Simulation summary

1. elementary step CH3OH* ⟶ CH3O* + H* on a Rh(211) surface precovered with hexafluoroacetylacetonate at 1.7 nm⁻², 1.78 nm² cell, hfac: hexafluoroacetylacetonate: RPBE//rev-vdW-DF2 (remark: the layer has a lower arrangement that the search missed; the search may have missed a lower arrangement of the layer) activation barrier from the adsorbed reactant 1.03 eV, reverse activation barrier from the separately adsorbed products 1.19 eV
2. the reaction Ru(cymene)(chd)* → Ru(cyclo[CH2CHCHCHCHCH])(cymene)* + H* on Ru(10-15) precovered with 5.9 O per nm², 1.69 nm² cell, chd: 1,3-cyclohexadiene, cymene: p-cymene: RPBE//rev-vdW-DF2 (remark: the layer rearranges into a higher form than its reference, and a lower one may exist; an adsorbate's ring lies on the surface, and has nearly left its metal; an adsorbed state may be short-lived; it may split as it lands; the barrier may be far too high, as the path may not begin at the reactant's lowest pose; the search may have missed a lower arrangement of the layer; the reactant is unbound in this method, so this means little) activation barrier from the adsorbed reactant 0.47 eV